| formula | symmetry | method | result |
|---|---|---|---|
| rhombohedral CaIn<sub>4</sub>Sc<sub>3</sub> | R-3m | r2SCAN | wavelength of the dip in reflectivity 600 nm; minimum reflectance of the dip 52 % |
| monoclinic F<sub>6</sub>O<sub>10</sub>Pr<sub>4</sub>Se<sub>3</sub> | C2/c | r2SCAN shifted to the HSE06 gap | index of refraction at 589 nm along a principal axis tilted 7° from a 1.74; n (E ∥ b, λ = 589 nm) 1.81; refractive index at 589 nm approximately along c* 1.83 |